methylated amorphous SiO2 (a model of SiOCH), with 2.8 Si-CH3 and 1.4 OH per nm², reaction O-[C3H9Si]* + HfCl4 → O-HfCl3* + [C3H9Si]Cl at a full inhibitor layer of (dimethylamino)trimethylsilane (bound by SiMe3(NMe2) + H* → SiC3H9* + C2H7N; 0.7 per nm²), 1.45 nm² cell, gas at 10 Pa by transition-state theory on ωB97M-V//r2SCAN+rVV10 (remark: not checked against measurements; one patch of a glass that a learned potential made; the slab may have a lower form; with estimated vibrations) => base-10 logarithm of the per-site net rate in s⁻¹ at 150 °C, assuming no competing reactions -9.1, base-10 logarithm of the per-site net rate in s⁻¹ at 250 °C, assuming no competing reactions -7.3, base-10 logarithm of the per-site net rate in s⁻¹ at 350 °C, assuming no competing reactions -6.1